According to DFT-PBEsol, TbAl2Si2 (space group #164) has an electronic DOS in a window of about ±0.2 eV centered on the Fermi energy of 1.650 states/eV per atom, a DOS spin polarization near EF of -84.17 % and a maximum site-projected spin moment of 5.799 μB. At the DFT (r2SCAN) level, a (11-20) surface slab of MgZnIn (thickness ~9 Å, Al replacing the outermost In atoms) shows an electronic DOS in a window of about ±0.2 eV centered on the Fermi energy of 0.442 states/eV per atom. According to HISS, a ScRhCuAl(110) slab (space group #216) (13.1 Å slab) has an electronic DOS in a window of about ±0.2 eV centered on the Fermi energy of 0.457 states/eV per atom. According to hybrid DFT (HSE06), Nb8Pt (space group I4/mmm) has an electronic DOS in a window of about ±0.2 eV centered on the Fermi energy of 0.640 states/eV per atom. At the DFT (LDA) level, a 2D form of Ta2BSe2 (space group #166) (3-layer) shows an electronic DOS in a window of about ±0.2 eV centered on the Fermi energy of 0.357 states/eV per atom. At the DFT (r2SCAN) level, a Ca2MgIn6(10-10) slab (space group #164) (11.1 Å slab) (remark: doubtful) shows an electronic DOS in a window of about ±0.2 eV centered on the Fermi energy of 0.367 states/eV per atom. According to DFT-PBEsol, CaRh2Ge2 (space group #129) has an electronic DOS in a window of about ±0.2 eV centered on the Fermi energy of 0.451 states/eV per atom, a G_Hill of 36.22 GPa, an E_Hill of 99.47 GPa, an elastic stiffness constant C11 of 172.2 GPa, an elastic stiffness constant C12 of 100.8 GPa and an elastic stiffness constant C13 of 114.9 GPa. According to HSE12s, a La3FeC3(001) slab (space group #63) (13.6 Å slab) has an electronic DOS in a window of about ±0.2 eV centered on the Fermi energy of 0.311 states/eV per atom, a DOS spin polarization near EF of 22.32 % and a maximum site-projected spin moment of 2.260 μB. At the DFT (r2SCAN) level, MnNiCu2 (space group #119) shows an electronic DOS in a window of about ±0.2 eV centered on the Fermi energy of 0.364 states/eV per atom, an average band velocity magnitude at EF of 6.378 10⁵ m/s, a DOS spin polarization near EF of -13.50 % and a maximum site-projected spin moment of 3.815 μB. At the hybrid DFT (HSE06) level, a MgScIrNi(110) slab (space group #216) (8.8 Å slab) shows an electronic DOS in a window of about ±0.2 eV centered on the Fermi energy of 0.331 states/eV per atom. At the DFT-PBEsol level, a Ni2InTe(010) slab (space group #57) (10.2 Å slab) shows an electronic DOS in a window of about ±0.2 eV centered on the Fermi energy of 0.637 states/eV per atom. At the DFT (LDA) level, an Au3Sb2(010) slab (space group #72) (11.3 Å slab) shows an electronic DOS in a window of about ±0.2 eV centered on the Fermi energy of 0.475 states/eV per atom. At the HISS+SOC level, a Ta2RuCoSi2(11-20) slab (space group #166) (3.9 Å slab) shows an electronic DOS in a window of about ±0.2 eV centered on the Fermi energy of 0.712 states/eV per atom. At the r2SCAN+SOC level, the (11-20) surface of Nb2CSb (space group R-3m) (8.2 Å film) shows an electronic DOS in a window of about ±0.2 eV centered on the Fermi energy of 0.701 states/eV per atom. According to WC, Sc3Pd7 (space group #12) has an electronic DOS in a window of about ±0.2 eV centered on the Fermi energy of 0.334 states/eV per atom. At the rev-vdW-DF2 level, a Ti2Pt(100) slab (space group #139) (9.4 Å slab) shows an electronic DOS in a window of about ±0.2 eV centered on the Fermi energy of 0.922 states/eV per atom. According to DFT (r2SCAN), Ga2GeBi (space group #122) has an electronic DOS in a window of about ±0.2 eV centered on the Fermi energy of 0.481 states/eV per atom. According to DFT (r2SCAN), a Zr3CoGe2(001) slab (space group #62) (5.2 Å slab) has an electronic DOS in a window of about ±0.2 eV centered on the Fermi energy of 0.759 states/eV per atom. At the DFT-PBEsol level, Ta3W2Ru (space group #123) shows an electronic DOS in a window of about ±0.2 eV centered on the Fermi energy of 0.545 states/eV per atom, a G_Hill of 99.68 GPa, an E_Hill of 266.2 GPa, an elastic stiffness constant C11 of 413.5 GPa, an elastic stiffness constant C12 of 215.3 GPa and an elastic stiffness constant C13 of 181.0 GPa. According to r2SCAN+D3(BJ)-ATM+SOC, ThIrSi3 (space group I4mm) has an electronic DOS in a window of about ±0.2 eV centered on the Fermi energy of 0.341 states/eV per atom. According to HISS, the (10-11) surface of IrCo (space group P-3m1) (8.8 Å film) has an electronic DOS in a window of about ±0.2 eV centered on the Fermi energy of 0.353 states/eV per atom, a DOS spin polarization near EF of 23.48 % and a maximum site-projected spin moment of 2.277 μB. According to SOGGA, a HfRhCuZn(110) slab (space group #216) (6.6 Å slab) has an electronic DOS in a window of about ±0.2 eV centered on the Fermi energy of 0.672 states/eV per atom. At the r2SCAN+SOC level, the (11-20) surface of ZrV3C4 (space group R-3m) (4.5 Å film) shows an electronic DOS in a window of about ±0.2 eV centered on the Fermi energy of 0.492 states/eV per atom. At the DFT-PBEsol level, a (110) surface slab of TiAg2Al (thickness ~8 Å, Nb replacing the outermost Ti atoms) shows an electronic DOS in a window of about ±0.2 eV centered on the Fermi energy of 0.821 states/eV per atom.